Within HSE06-D3//r2SCAN+rVV10, adsorption system of OsO₄ on hydroxylated Al₂O₃(0001) (α phase), 15.3 bridging OH nm^-2 (coverage 0.73 per nm², intact) (remark: not checked against measurements) is found to have an electronic adsorption energy ΔE_ads, exothermic negative of -0.72 eV.

Within r2SCAN+rVV10, HfI₄ adsorbed on the clean Mo(110) surface (coverage 0.89 per nm², intact) (remark: this method missed its lab check; partly dissociated, with a bond stretched by over 18%) is found to have an electronic adsorption energy ΔE_ads, exothermic negative of -5.70 eV.